First-principles data

Within HSE06, a film with its surfaces parallel to the (100) planes of Mn$_{2}$Ga$_{5}$ (about 9 Å thick, with Sn for the outermost Ga) is found to have a net moment of 1.0 μB/atom.
O-site Cl (next to 2 Al and 1 As) in AlAsO$_{4}$ (space group Cmmm) (1 in 32) was studied in PBEsol, where its substitution energy equals 5.3 eV.
Within LDA, a (11$\bar{2}$0) slab of GaAl$_{3}$BAs$_{5}$ (space group R3m) (7.8 Å film) is found to have an ionization energy of 5.4 eV.
Within r2SCAN, Bi-site Sn in NaBiTi$_{2}$O$_{6}$ (space group P4mm) (1 in 4) is found to have a net spin moment of the cell of 1 μB and a largest spin moment on one atom of 0.200 μB.
A freestanding sheet of MnS$_{5}$F (space group P1) (1 layer) was studied in rVV10, where its mean distance to the nearest neighbour equals 2.051 Å, its height between the outermost atoms equals 4.923 Å, its lattice constant a equals 4.246 Å and its lattice constant b equals 4.703 Å.
Within HSEsol, the (100) surface of Sr2Fe2OSe2F2 (space group I4/mmm) (8.0 Å film) (remark: doubtful: the run may have ended in a false, metastable or unconverged electronic or spin state) is found to have a work function of 3.6 eV.
Within MS-B86bl, a (100) slab of Zr$_{3}$Ga$_{3}$Al (space group C2/m) (9.7 Å film) is found to have a work function of 3.6 eV.
Within PBEsol+DMFT, a freestanding sheet of orthorhombic CuGeO$_{3}$ (1 layer) (remark: not the ground state) is found to have a largest lasting moment of a d shell in the paramagnet of 0.854 μB and a largest instantaneous moment of a d shell of 0.940 μB.
A (10$\bar{1}$0) slab of MgPb$_{3}$S$_{2}$Se$_{2}$ (space group R$\bar{3}$m) (3.6 Å film) was studied in PBEsol, where its surface energy equals 0.5 J/m2.
Within r2SCAN, a neutral missing Se atom in InSeS (space group P2$_{1}$/c) (24-atom cell) is found to have a calculated widest gap near the Fermi level of 1.291 eV and a calculated gap between filled and empty levels of 1.291 eV.
Within sX-LDA, Si-site Bi (9-fold site) in LaPd$_{6}$Si$_{4}$ (space group P$\bar{6}$m2) (1 in 12) is found to have a density of states within about 0.4 eV of the Fermi level of 0.407 states/eV per atom.
Within r2SCAN, Ti$_{2}$Co$_{3}$NiSi$_{3}$Ge (space group P1) is found to have a calculated band gap of 0.0 eV.